Formula  Symmetry  Case  Method  net magnetization [μB/atom]  experiment
TaTiO4  P21212  -  HSE06  0.17  -
Fe4UC4  I4/m  -  LDA  0.31  -
VBiCl6  R-3  +2% strain along the [0001] axis, no transverse cell relaxation  LDA  0.25  -
RhNi4  I4/m  -  optPBE-vdW  0.70  -
Co7W  Fm-3m  -  r²SCAN  1.11  -
V2Ti2O7  Fd-3m  on the lattice of Al2Ti2O7  LDA  0.36  -
SnV3O8  P2  -  PBEsol+SOC  0.25  -
TaFeLaBaO6  Cm  -  HSE12s  0.40  -
FeMnK2C6N6  Fm-3m  -  vdW-DF-cx  0.31  -
YCr2Si2  I4/mmm  +2% biaxial strain in the (001) plane  TM  0.00  -
NiPtFe6  I4/mmm  -  MS-B86bl  2.16  -
Mn2S3 (manganese(III) sulfide)  R-3c  biaxially strained by -1.5% in the (0001) plane  r²SCAN  0.00  -
Re3Fe7Ni2Pd2  P4mm  -  HSE06  1.64  -
AlRuCrHf  F-43m  biaxially strained by +2.4% in the (111) plane  r2SCANh  0.75  -
Sr2LaFe3O9  P-3m1  -  r²SCAN  0.80  -
Ni4Pt3Co2Mn3  P2/m  -  PBEsol  1.27  -
VPbS3  Cmc21  collinear AFM, moments changing sign from one (001) plane to the next  PBEsol+SOC  0.00  -
Al2CuCo  P4/mmm  -  PBEsol  0.09  -
PuNaKCl6  Cm  -  PBEsol  0.44  -
PtNi7  Cmmm  -  TM  0.64  -
L12 Pd3Fe  -  at 5 GPa  WC  1.06  Pd3Fe (Cu3Au type, Pm-3m) at ambient pressure: saturation moment per atom 1 μB (approximate value)
IrRu7  P4/mmm  -  HSE06  0.96  -
alpha-cobalt  P63/mmc  -  PBEsol  1.55  saturation moment per atom 1.715 μB (hexagonal, near 0 K)
FeMg2O4  Cmmm  uud state  MS-B86bl  0.10  -